Simulation summary

An O atom (bonded to 2 Ga and 1 Zn at 1.81 to 1.95 Å) in low-density a-InGaZnO4 (ρ = 5.24 g/cm³) (defect-free quenched configuration #1) was studied in r2SCAN with semicore states (remark: such values missed their lab check; a learned potential made the glass), where its C_Q (e²qQ/h) of ¹⁷O equals 5.20 MHz.